Calculated properties

Crystal	Space group	System	Functional	Remark	Result
tetragonal Pd-Ni compound PdNi2	I4/mmm	-	PBE	-	bulk modulus 181 GPa
BaAl2	Fd-3m	neutral Ba vacancy, 24-atom cell, Al-rich	PET-OMAD-S (machine-learned potential)	-	formation energy 1.4 eV
orthorhombic Be1 Cd2 S1 Se2	Imm2	(010)-oriented surface, 12.3 Å slab	SCAN	doubtful: it includes the strain energy of another functional's geometry	surface energy 0.4 J/m²
triclinic gallium aluminum sulfide GaAlS3	P-1	neutral missing sulfur atom (V_S) (next to 1 Al and 2 Ga), 30-atom supercell, elemental reference states	MACE-MPA-0 (machine-learned potential)	-	formation energy 1.9 eV
trigonal Ge3 Si2 Sn1	P3m1	bismuth substitutional on tin (Bi_Sn), 1 in every 4 substituted	PBEsol	-	density of states within about 0.4 eV of the Fermi level 0.171 states/eV per atom
orthorhombic lead tin oxide PbSnO2	Pmm2	2D form, 1 monolayer	r2SCAN+rVV10	doubtful: it includes the strain energy of another functional's geometry	formation energy -1.2 eV per atom
orthorhombic C1 Ge2 Pb3	F222	-	LDA	-	density of states within about 0.4 eV of the Fermi level 0.277 states/eV per atom
monoclinic hafnium titanate (HfTiO4)	P21	niobium substitutional on titanium (Nb_Ti), 25% Nb doping	PBEsol	-	lattice constant a 4.871 Å; lattice constant b 4.945 Å; lattice constant c 5.122 Å; mean distance from the doped site to its 7 nearest neighbours 2.059 Å; change in volume per atom 1.662 %